We ran r2SCAN on coesite (silica) (C2/c, #15) ([001] axis strained uniaxially by -2.4%) (remark: doubtful: a label or description may not fit the structure that was computed) and found that its computed VBM–CBM gap is 6.57 eV. As measured, unstrained SiO2 (quartz, P3121) has a band gap of 9.0 eV (approximate).